| Crystal | Symmetry | System | Method | DOS within ~0.4 eV of EF [states/eV per atom] |
|---|---|---|---|---|
| Al8Cu3Ag2 | #65 | neutral Ag-on-Cu antisite (AgCu) (14-fold site), 26-atom supercell | LDA | 0.264 |
| PtIn2 | Fm-3m | Al substituting for Pt, 1 in 8 | r²SCAN | 0.359 |
| Bi3S4 | #166 | I substituting for S (IS) (3-fold site), 1 in every 16 substituted | r2SCAN+D3(BJ) | 0.360 |
| Al3Ti | #139 | Nb substituting for Ti (NbTi) (site 2 of 2), x_Nb = 25% | WC | 0.326 |